Task: estimate the derived from diffusion Monte Carlo on cohesion (with LDA's fixed nodes, against r²SCAN) result for NaClF2 in C2/m.
Answer: reduction in cohesive energy by diffusion Monte Carlo 0.10 eV atom⁻¹

Task: estimate the derived from diffusion Monte Carlo on cohesion (with LDA's fixed nodes, against r²SCAN+rVV10) result for orthorhombic iodine.
Answer: reduction in cohesive energy by diffusion Monte Carlo 0.17 eV atom⁻¹

Q: What does derived from diffusion Monte Carlo on cohesion (with LDA's fixed nodes, against r²SCAN+rVV10) give for selenium dioxide in Ama2?
A: The reduction in cohesive energy by diffusion Monte Carlo is 0.23 eV atom⁻¹.

Q: What does derived from diffusion Monte Carlo on cohesion (with LDA's fixed nodes, against r²SCAN) give for tetragonal barium carbide in I4/mmm?
A: The reduction in cohesive energy by diffusion Monte Carlo is 0.04 eV atom⁻¹.

Task: estimate the derived from diffusion Monte Carlo on cohesion (with LDA's fixed nodes, against r²SCAN) result for Ba2SbI in Fm-3m.
Answer: reduction in cohesive energy by diffusion Monte Carlo 0.01 eV atom⁻¹

Task: estimate the derived from diffusion Monte Carlo on cohesion (with LDA's fixed nodes, against r²SCAN+rVV10) result for orthorhombic silicon diselenide in Ibam.
Answer: reduction in cohesive energy by diffusion Monte Carlo 0.13 eV atom⁻¹

Q: What does derived from diffusion Monte Carlo on cohesion (with LDA's fixed nodes, against r²SCAN+rVV10) give for zirconia in P4_2/nmc?
A: The reduction in cohesive energy by diffusion Monte Carlo is 0.05 eV atom⁻¹.

Q: What does derived from diffusion Monte Carlo on cohesion (with LDA's fixed nodes, against r²SCAN+rVV10) give for Se in R-3?
A: The reduction in cohesive energy by diffusion Monte Carlo is 0.23 eV atom⁻¹.

Task: estimate the derived from diffusion Monte Carlo on cohesion (with LDA's fixed nodes, against r²SCAN) result for NaCl-type sodium hydride.
Answer: reduction in cohesive energy by diffusion Monte Carlo -0.03 eV atom⁻¹

Q: What does derived from diffusion Monte Carlo on cohesion (with LDA's fixed nodes, against r²SCAN) give for B2SeS in R3m?
A: The reduction in cohesive energy by diffusion Monte Carlo is 0.07 eV atom⁻¹.

Task: estimate the derived from diffusion Monte Carlo on cohesion (with LDA's fixed nodes, against r²SCAN+rVV10) result for bromine pentafluoride in I4.
Answer: reduction in cohesive energy by diffusion Monte Carlo 0.26 eV atom⁻¹

Task: estimate the derived from diffusion Monte Carlo on cohesion (with LDA's fixed nodes, against r²SCAN+rVV10) result for α-beryllium chloride in Ibam.
Answer: reduction in cohesive energy by diffusion Monte Carlo 0.16 eV atom⁻¹

Q: What does derived from diffusion Monte Carlo on cohesion (with LDA's fixed nodes, against r²SCAN) give for BaMg2P2 in P-3m1?
A: The reduction in cohesive energy by diffusion Monte Carlo is 0.10 eV atom⁻¹.